Relaxed structures from a DFT study of these cases:
- tetraisopropoxohafnium adsorbed on bare cubic TaN(100), distorted
- the reaction Hf(OiPr)4 → C12H27HfO4* + H* (by C-H scission, on the surface's metal atoms; Hf(OiPr)4 = tetraisopropoxohafnium) on bare cubic TaN(100), distorted
- the reaction Hf(OiPr)4 → C12H27HfO4* + H* (by C-H scission, with the H going to the surface's N; Hf(OiPr)4 = tetraisopropoxohafnium) on bare cubic TaN(100), distorted
- the reaction Hf(OiPr)4 → Hf(OiPr)3* + OiPr* (Hf(OiPr)4 = tetraisopropoxohafnium) on bare cubic TaN(100), distorted

They can include metastable forms and reference structures, such as a clean host or a free molecule. Learned potentials proposed many of the starting structures, and made any amorphous part.

A slab (C12H28HfN48O4Ta48), relaxed in r2SCAN+rVV10 with the first 32 atoms held:
141
Lattice="12.4087 0 0 0 12.4087 0 0 0 27.5" pbc="T T F"
N 0 0 6
N 3.102 0 6
N 6.204 0 6
N 9.306 0 6
Ta 1.551 1.551 6
Ta 4.653 1.551 6
Ta 7.755 1.551 6
Ta 10.858 1.551 6
N 0 3.102 6
N 3.102 3.102 6
N 6.204 3.102 6
N 9.306 3.102 6
Ta 1.551 4.653 6
Ta 4.653 4.653 6
Ta 7.755 4.653 6
Ta 10.858 4.653 6
N 0 6.204 6
N 3.102 6.204 6
N 6.204 6.204 6
N 9.306 6.204 6
Ta 1.551 7.755 6
Ta 4.653 7.755 6
Ta 7.755 7.755 6
Ta 10.858 7.755 6
N 0 9.306 6
N 3.102 9.306 6
N 6.204 9.306 6
N 9.306 9.306 6
Ta 1.551 10.858 6
Ta 4.653 10.858 6
Ta 7.755 10.858 6
Ta 10.858 10.858 6
N 7.734 10.678 8.028
N 4.615 1.374 8.145
N 10.846 1.351 8.104
N 1.596 1.746 8.1
N 7.844 1.723 8.099
Ta 3.288 3.123 8.134
N 1.585 4.468 8.057
N 7.851 4.471 8.099
N 4.638 4.854 8.115
N 10.826 4.853 8.104
N 4.691 7.573 8.13
N 10.853 7.566 8.114
N 1.47 7.907 8.101
N 7.706 7.961 8.085
Ta 12.186 9.29 8.114
N 1.494 10.652 8.085
N 10.862 11.04 8.084
N 4.649 11.06 8.123
Ta 6.365 0.009 8.18
Ta 6.135 3.102 8.182
Ta 9.531 3.113 8.173
Ta 12.288 3.129 8.229
Ta 2.918 6.216 8.178
Ta 6.369 6.185 8.157
Ta 9.131 6.24 8.173
Ta 3.201 9.288 8.217
Ta 6.037 9.345 8.157
Ta 0.157 12.404 8.179
Ta 2.93 12.398 8.173
Ta 9.135 12.365 8.197
Ta 0.147 6.15 8.271
Ta 9.445 9.343 8.302
Ta 1.507 1.53 10.189
Ta 7.637 1.642 10.21
Ta 10.954 1.607 10.195
Ta 4.792 1.658 10.239
Ta 4.787 4.561 10.208
Ta 7.634 4.563 10.208
Ta 7.76 7.725 10.177
Ta 4.543 7.84 10.213
Ta 4.533 10.798 10.21
Ta 1.587 10.889 10.173
Ta 10.925 4.548 10.331
Ta 1.552 4.637 10.295
Ta 1.683 7.84 10.304
Ta 10.699 7.892 10.316
N 0.019 9.317 10.311
N 6.127 0.002 10.448
N 9.321 0.056 10.393
N 3.143 3.093 10.401
N 9.302 3.086 10.419
N 9.28 6.139 10.375
N 3.172 6.159 10.397
N 12.374 6.299 10.418
N 6.144 9.309 10.445
Ta 10.767 10.723 10.441
Ta 7.713 10.915 10.362
N 3.117 0.069 10.472
N 6.184 6.246 10.47
N 12.402 12.359 10.469
N 0.085 3.045 10.596
N 9.116 9.328 10.551
N 3.056 9.361 10.714
N 6.223 3.11 10.932
H 7.674 11.084 12.136
O 1.504 4.871 12.41
O 11.044 4.87 12.431
O 10.978 7.893 12.382
Hf 0.116 6.45 12.603
C 10.934 10.381 12.637
H 9.709 2.543 12.736
H 2.6 3.192 12.816
H 4.149 5.135 12.763
H 8.488 9.155 12.898
H 11.966 10.668 12.889
H 9.066 4.941 12.977
H 10.283 11.129 13.111
C 2.318 4.119 13.33
C 10.621 9.023 13.267
C 10.02 4.581 13.398
C 9.933 3.087 13.654
C 3.57 4.904 13.665
C 9.173 8.866 13.694
H 1.973 9.473 13.741
H 8.963 7.839 14.002
H 10.873 2.715 14.067
H 3.305 5.857 14.128
H 11.255 8.86 14.145
H 0.609 3.22 14.272
H 4.212 4.337 14.343
O 0.743 7.192 14.264
H 3.186 8.308 14.268
H 9.135 2.876 14.369
H 10.409 6.401 14.527
H 8.973 9.525 14.542
C 1.505 3.771 14.56
C 2.358 8.935 14.609
C 10.305 5.327 14.69
H 1.213 4.678 15.095
H 2.093 3.147 15.237
H 11.221 4.952 15.154
C 1.266 8.08 15.228
H 2.742 9.658 15.333
H 9.484 5.179 15.395
H 0.448 8.74 15.551
H 2.589 6.652 16.166
C 1.752 7.299 16.438
H 0.95 6.677 16.839
H 2.087 7.979 17.223

A slab (C12H28HfN48O4Ta48), relaxed in r2SCAN+rVV10 with the first 32 atoms held:
141
Lattice="12.4087 0 0 0 12.4087 0 0 0 27.5" pbc="T T F"
N 0 0 6
N 3.102 0 6
N 6.204 0 6
N 9.306 0 6
Ta 1.551 1.551 6
Ta 4.653 1.551 6
Ta 7.755 1.551 6
Ta 10.858 1.551 6
N 0 3.102 6
N 3.102 3.102 6
N 6.204 3.102 6
N 9.306 3.102 6
Ta 1.551 4.653 6
Ta 4.653 4.653 6
Ta 7.755 4.653 6
Ta 10.858 4.653 6
N 0 6.204 6
N 3.102 6.204 6
N 6.204 6.204 6
N 9.306 6.204 6
Ta 1.551 7.755 6
Ta 4.653 7.755 6
Ta 7.755 7.755 6
Ta 10.858 7.755 6
N 0 9.306 6
N 3.102 9.306 6
N 6.204 9.306 6
N 9.306 9.306 6
Ta 1.551 10.858 6
Ta 4.653 10.858 6
Ta 7.755 10.858 6
Ta 10.858 10.858 6
N 4.681 7.537 8.048
N 4.643 1.38 8.1
N 10.813 1.414 8.092
N 1.547 1.711 8.115
N 7.778 1.759 8.092
Ta 3.298 3.088 8.134
Ta 6.063 3.134 8.11
N 7.812 4.595 8.146
N 4.609 4.81 8.145
N 10.88 4.881 8.087
Ta 0.247 6.171 8.144
N 11.051 7.592 8.076
N 7.626 7.85 8.082
N 1.504 7.969 8.079
N 7.78 10.635 8.122
N 1.631 10.663 8.122
N 4.585 11.006 8.095
N 10.708 10.977 8.097
Ta 9.125 12.407 8.148
Ta 12.299 3.135 8.227
Ta 9.485 3.155 8.153
N 1.63 4.441 8.168
Ta 2.958 6.209 8.197
Ta 9.241 6.324 8.194
Ta 9.407 9.183 8.186
Ta 3.294 9.254 8.193
Ta 6.029 9.266 8.184
Ta 12.274 9.386 8.162
Ta 0.058 12.388 8.168
Ta 2.926 12.395 8.186
Ta 6.298 12.393 8.192
Ta 6.28 6.163 8.436
Ta 1.415 1.424 10.237
Ta 4.771 1.385 10.199
Ta 7.678 1.415 10.199
Ta 10.971 1.451 10.217
Ta 10.898 4.54 10.171
Ta 1.613 7.635 10.165
Ta 10.767 7.797 10.173
Ta 1.434 10.957 10.233
Ta 4.762 10.983 10.216
Ta 7.658 10.959 10.217
Ta 10.984 10.989 10.202
N 6.227 2.948 10.274
N 3.16 3.06 10.286
Ta 4.655 7.835 10.268
Ta 7.793 7.774 10.334
N 9.297 3.1 10.363
Ta 1.581 4.637 10.425
Ta 4.732 4.692 10.402
N 12.394 6.199 10.408
N 0.005 9.267 10.414
N 3.018 9.402 10.366
N 6.239 9.382 10.437
N 9.347 9.441 10.355
N 9.319 0.002 10.466
N 0.019 3.077 10.537
Ta 7.634 4.769 10.455
N 9.371 6.135 10.454
N 3.176 6.171 10.466
N 3.065 12.406 10.492
N 6.237 12.406 10.931
N 12.403 12.399 10.985
N 6.104 4.911 11.832
O 1.704 4.555 12.367
O 4.615 7.836 12.431
H 10.722 8.597 12.379
O 7.94 7.892 12.473
H 1.628 2.511 12.644
Hf 6.282 6.696 12.706
H 2.905 8.904 12.74
H 9.054 10.412 12.76
H 10.32 6.895 12.868
C 1.691 3.451 13.238
C 10.281 7.948 13.156
H 3.844 3.38 13.336
C 3.673 8.423 13.356
H 11.966 3.52 13.508
C 8.857 8.378 13.471
H 4.847 10.227 13.52
H 2.587 6.566 13.558
C 8.712 9.877 13.65
H 7.669 10.141 13.84
C 2.993 3.406 14.022
H 10.929 8.084 14.025
C 0.46 3.519 14.124
C 3.052 7.324 14.194
C 4.391 9.478 14.174
H 8.556 7.884 14.402
H 9.312 10.216 14.498
H 7.733 3.917 14.627
O 6.524 6.315 14.603
H 3.033 2.519 14.659
H 5.981 3.732 14.724
H 3.087 4.294 14.651
H 0.479 4.439 14.714
H 0.417 2.664 14.802
H 3.818 6.842 14.811
H 5.178 9.017 14.78
H 3.695 9.986 14.844
H 2.291 7.738 14.859
C 6.866 4.038 15.282
C 6.747 5.489 15.722
H 8.867 5.85 15.832
H 6.987 3.378 16.144
H 5.876 5.589 16.387
C 7.985 5.959 16.47
H 7.887 7.009 16.753
H 8.142 5.369 17.374
